Q: What does HSE06 on r2SCAN geometries give for a Zn atom (neighbours O at 1.87, 1.90 and 2.17 Å; H at 1.62 Å; nearest metal Zn at 2.95 Å; 1.62 Å from the defect) at an O vacancy holding one H (charge +1; as H on metal; the missing O was bonded to 1 Ga and 2 Zn; nearest metals Zn at 1.7 Å, Zn at 1.8 Å, Ga at 2.9 Å, Zn at 3.0 Å and Zn at 3.5 Å) in amorphous Ga-Zn-O with Ga:Zn = 1:5 (remark: such values missed their lab check; a learned potential made the glass)?
A: The QCC C_Q for Zn-67 is 33.1 MHz and the η_Q is 0.43.

Q: What does LDA on r2SCAN+rVV10 geometries give for a free-standing (101) film of 6 cation layers cut from tetragonal (P42/nmc) ZrO2 (indexed on a 3.6 × 3.6 × 5.2 Å cell, with 2 H2O taken up on each face, doped with 2 La for Zr and 1 O vacancy per 45 Å² cell, dopants in the second cation layer) (remark: not checked against measurements; includes a lasting rearrangement of the host)?
A: The La solution energy with hexagonal La2O3 as reactant and monoclinic ZrO2 as product is -0.457 eV per La.

Task: estimate the RPBE on rescaled r2SCAN geometries result for a free-standing (010) slab, 1.21 nm thick, of palladium monosilicide (PdSi) in Pnma, #62 (7-monolayer film, J ∥ [001], 300 K) (remark: not checked against measurements).
Answer: ballistic conductance per unit width for a Fermi level shift of -0.2 eV 4.94 G₀/nm, ballistic conductance per unit width for a Fermi level shift of -0.1 eV 5.84 G₀/nm, ballistic conductance per unit width for a Fermi level shift of +0.1 eV 6.02 G₀/nm and ballistic conductance per unit width for a Fermi level shift of +0.2 eV 5.68 G₀/nm

Q: What does hybrid DFT (HSE06) give for a regular Si-Si bond with 2 added Cl atoms near the nitrided SiO2/Si(001) interface (1.2 Å on the silicon side of interface no. 1) (remark: one site in one model; the defect moves or rebonds away from this site)?
A: The M_tot (spin) for charge state +2 is 0.00 μ_B.

Q: What does DD-r2SCAN give for Ti-site Cu in tetragonal strontium titanium oxide in I4/mcm, #140 (total spin moment of 0 μB in the +1 charge state and 1 μB in the 0 charge state) (remark: a lower electronic state was found; depends on the cell's size; may include a distortion of the host itself; such values missed their lab check)?
A: The reorganisation energy λ for q = +1, starting at the q = 0 equilibrium geometry is 1.14 eV, the Huang–Rhys factor S for relaxation in charge state +1 from the geometry of charge state 0 is 29, the energy of the effective phonon mode at charge +1, 1D configuration coordinate for the +1/0 transition is 32 meV, the reorganisation energy λ for q = 0, starting at the q = +1 equilibrium geometry is 1.37 eV, the Huang–Rhys factor S for relaxation in charge state 0 from the geometry of charge state +1 is 30 and the energy of the effective phonon mode at charge 0, 1D configuration coordinate for the +1/0 transition is 40 meV.

Q: What does HSE06 on r2SCAN geometries give for an O atom (bonded to 1 Ga and 2 Zn at 1.84 to 1.94 Å) in amorphous phase of In-Ga-Zn-O with 1:3:6 cation stoichiometry (defect-free, melt-quenched sample 7) (remark: such values missed their lab check; a learned potential made the glass)?
A: The NQCC C_Q for ¹⁷O is 3.28 MHz.

Task: estimate the binary-encounter-Bethe (BEB) theory on G0W0 levels//ωB97X-D3(BJ) result for gaseous Lu(OH)3 (name: trihydroxolutetium) (remark: not checked against measurements).
Answer: k_iz (Maxwellian, T_e = 2 eV) 2.2e-16 m³/s, k_iz (Maxwellian, T_e = 3 eV) 1.9e-15 m³/s, k_iz (Maxwellian, T_e = 5 eV) 1.3e-14 m³/s and k_iz (Maxwellian, T_e = 10 eV) 6.4e-14 m³/s

Q: What does DFT (r2SCAN) give for a Ga atom (bonded to 5 O; 3.66 Å from the defect) at an O vacancy (charge +2; the missing O was bonded to 3 Ga; nearest metals Ga at 1.6 Å, Ga at 2.1 Å, Ga at 2.2 Å, Ga at 3.1 Å and Ga at 3.3 Å) in amorphous Ga2O3 (remark: not checked against measurements; a learned potential made the glass; includes a lasting rearrangement of the glass; without the cell's charged background, about 0.2 eV higher per unit of positive charge; with the core hole its sign may differ)?
A: The initial-state Ga 1s binding energy relative to the average for gallium in the defect-free film is 0.25 eV and the ΔE_B(Ga 1s, initial state) with respect to the same site in the defect-free cell is -0.23 eV.

Task: estimate the ωB97M-V/SMD//B3LYP-D4 result for the reaction of SiF3-SiH3 with H2O2/NH3 in water (Si-Si bond oxidation, silicon cluster model) (+3 explicit H2O, [preassociated etchant] = 1 M, stepwise oxidation) (remark: this method missed its lab check; a deeper minimum may come first, from which it would be higher).
Answer: Gibbs energy of activation at 25 °C taken as the largest increase from the reactants or any preceding minimum 37.7 kJ/mol and log₁₀(k_TST/s⁻¹) per bond (25 °C, [preassociated etchant] = 1 M) 6.2

Task: estimate the r2SCAN-D4/SMD//B3LYP-D4 result for the aqueous-phase peroxyacetic acid oxidation of the Ge-H bond in a Ge(GeH3)(SiH3)2-H cluster representing SiGe (3 additional explicit water molecules, 1 M etchant, single-step oxidation) (remark: this method missed its lab check).
Answer: ΔG(separated reactants → reactant complex) at 25 °C 21.9 kJ/mol, ΔG(separated reactants → TS, 25 °C) for concerted formation of Ge–O and H–O and cleavage of Ge–H and O–O 58.6 kJ/mol and ΔG of the product complex vs. separated reactants (25 °C) -326.1 kJ/mol

Task: estimate the RPBE//rev-vdW-DF2 result for the reaction MoHCp(CO)3* → MoCp(CO)3* + H* on Mo(110) precovered with 1.7 (Cp) per nm² (1.75 nm² cell) (remark: an adsorbed state may be short-lived; it may split as it lands).
Answer: forward barrier E_a,fwd, referenced to the adsorbed reactant 0.00 eV

Q: What does r2SCAN+rVV10 give for a loss peak (mostly the O-H stretch of OH bonded to Ga) in the infrared difference spectrum (after less before, reacting groups only, field normal to the surface, 20 cm-1 line width) of the step O-H* + MoO2Cl2 → O-MoO2Cl* + HCl on amorphous InGaZnO4 with 6.9 OH per nm² (1.2 nm² cell) (remark: not checked against measurements; one small patch, and a learned potential made the glass; the product may have lower forms)?
A: The I_IR lost per cell (one line of equal height) is 7.9 km/mol.